amorphous-phase InGaZnO₄, O atom (bonded to 3 In and 1 Ga; 3.34 Å from the defect) at an O vacancy holding two H (charge 0; as one H on metal and a hydroxyl; the missing O was bonded to 3 In; nearest metals In at 2.0 Å, In at 2.1 Å, In at 2.3 Å, Zn at 3.0 Å and Zn at 3.2 Å) by r2SCAN (remark: not checked against measurements; a learned potential made the glass; it may ionize in a larger cell; includes a lasting rearrangement of the glass; with the core hole its sign may differ) -> initial-state O 1s binding-energy shift (relative to its element's mean in the defect-free film) 0.79 eV, initial-state O 1s binding-energy shift (relative to the same atom without the defect) 0.11 eV